Q: What does transition-state theory on optB88-vdW//r²SCAN+rVV10 give for tetrakis(dimethylamido)hafnium adsorbed on a full inhibitor layer of butanoic acid (bound by nPrCOOH + OH* → C4H7O2* + H2O; 3.4 per nm²) on amorphous SiO2 film surface with an areal OH density of 4.1/nm² (lateral cell area 1.45 nm², under 10 Pa of gas) (remark: not checked against measurements; one patch of a glass that a learned potential made; the slab has a lower form; with estimated vibrations)?
A: The log10 of the fractional coverage of physisorbed or chemisorbed intact molecules in equilibrium with the gas at 250 °C, not counting reactions is -4.7.